orthorhombic Ga4Te3S (space group Cmmm) | PET-MAD-S 1.6 (machine-learned potential) | ΔHf -0.32 eV/atom
Na2S (space group P63/mmc) | GGA-PBE | ΔHf -0.97 eV/atom [measured: Na2S (cubic, Fm-3m): formation enthalpy = -372 kJ/mol (298 K)]